Calculated properties

1. the first transition state in the aqueous oxidation of the Si-H bond of Si(SiH3)2F-H (a cluster model of silicon) by peracetic acid with HF, 3 further explicit waters, etchant at 1 mol/L, its parts already together, multistep oxidation; at this point: Si-O forms and H transfer: B3LYP-D4/C-PCM Si-H distance (bond to the leaving group) 1.485 Å, magnitude of the imaginary frequency 222 cm-1, Si-O distance (forming bond) 2.172 Å, angle between the forming bond and the bond to the leaving group 76 degrees